DFT results

## Zn2SeS (space group P-4m2), 1 + 1 superlattice
r²SCAN results
m$_e$*: 0.16 m_0

## LaGaTe2 (space group Pmn21)
TPSS results
m$_e$*: 0.53 m_0

## K$_6$OS$_2$ (space group P-3m1, no. 164)
optB88-vdW results
m$_e$*: 0.34 m_0

## Sc$_2$VPO$_8$ (space group I-4m2, no. 119), 1 + 1 superlattice
PBEsol results
m$_e$*: 1.55 m_0